Simulation summary

formula; case; functional; remark; result
ferroelectric orthorhombic HfO2; scandium atom occupying a hafnium lattice site neighboring a strontium atom occupying a hafnium lattice site; HSE; -; "binding energy of the complex (energy cost of separating the pair) for Sc_Hf[0] + Sr_Hf[0] ⇌ (Sc_Hf-Sr_Hf)[0] 0.68 eV; binding energy of the complex (energy cost of separating the pair) for Sc_Hf[-] + Sr_Hf[0] ⇌ (Sc_Hf-Sr_Hf)[-] 0.57 eV; binding energy of the complex (energy cost of separating the pair) for Sc_Hf[-] + Sr_Hf[2-] ⇌ (Sc_Hf-Sr_Hf)[3-] -0.29 eV"
monoclinic ZrO2; nitrogen atom occupying an oxygen lattice site neighboring a hydrogen interstitial defect; r²SCAN; N_O–H_i(+6) may not be converged; binding energy of the complex (energy cost of separating the pair) for N_O[5+] + H_i[+] ⇌ (N_O-H_i)[6+] -0.59 eV